First-principles data

gaseous AlMe2(AsH3)⁻, in loosely held pieces, anion of: (arsine)dimethylaluminium by ωB97M-V//ωB97X-D3(BJ) → ground-state spin multiplicity 1
gaseous MoHCpCl2 by ωB97M-V//ωB97X-D3(BJ) → ground-state spin multiplicity 3
gaseous Cu(acac)(OOH), acac: acetylacetonate by ωB97M-V//ωB97X-D3(BJ) → ground-state spin multiplicity 2
gaseous Mo(CH3CH(CH3)O)Br3 by ωB97M-V//ωB97X-D3(BJ) → ground-state spin multiplicity 3
gaseous Mo(N(CH3)2)3(CH3) by ωB97M-V//ωB97X-D3(BJ) (remark: a ground state's spin is unsure) → ground-state spin multiplicity 1
gaseous Cu(P(CH2)(CH3)2)(acac), acac: acetylacetonate by ωB97M-V//ωB97X-D3(BJ) → ground-state spin multiplicity 2
gaseous MoCl(NCMe)2⁻, anion of: bis(acetonitrile)chloromolybdenum by ωB97M-V//ωB97X-D3(BJ) → ground-state spin multiplicity 1
gaseous ReClF5 by ωB97M-V//ωB97X-D3(BJ) → ground-state spin multiplicity 2